First-principles data

With HSE, we obtain for NbAg$_2$KSe$_4$ (I$\bar{4}$2m) a calculated minimum direct energy gap of 0.63 eV.

With HSE, we obtain for Ba3WO6 (Fm-3m) a calculated minimum direct energy gap of 4.15 eV and a crystallographic density D$_x$ of 6.66 g/cc.

With HSE, we obtain for LuY2O4I (P4/mmm) a calculated minimum direct energy gap of 2.87 eV, a crystallographic density D$_x$ of 6.34 g/cc and a ΔE vs. competing phases of 162 meV/atom.

Calculations on PdTl$_2$KCl$_5$ (P4/mmm) with r2SCAN+rVV10 yield a calculated minimum direct energy gap of 0.96 eV.

Calculations on K2LuTe2Cl (P63/mmc) with HSE yield a calculated minimum direct energy gap of 3.12 eV.

With HSE, we obtain for Li$_7$N$_2$Cl (R$\bar{3}$m) a calculated minimum direct energy gap of 2.58 eV.

Calculations on AgYTe$_2$ (Fd$\bar{3}$m) with HSE yield a calculated minimum direct energy gap of 1.93 eV.

Calculations on NbLaRa$_2$O$_6$ (C2/m) with r2SCANh yield a calculated minimum direct energy gap of 4.40 eV, a crystallographic density D$_x$ of 7.78 g/cc and a ΔE vs. competing phases of -30 meV/atom.

Calculations on α-cadmium indium selenide with HSE yield a calculated minimum direct energy gap of 1.78 eV. In the lab, CdIn2Se4 (P-42m) shows a smallest direct gap of 1.72 eV (pseudocubic, 300 K, optical).

With HSE, we obtain for CuLi$_3$SiO$_4$ (Fmm2) a calculated minimum direct energy gap of 4.90 eV.

Calculations on silver bismuth selenide (R$\bar{3}$m) with r2SCAN+rVV10 yield a calculated minimum direct energy gap of 1.02 eV.

With HSE, we obtain for lead selenide (I4/m) a calculated minimum direct energy gap of 1.79 eV. When PbSe (rocksalt, Fm-3m) is measured, the smallest direct gap is 0.29 eV (300 K).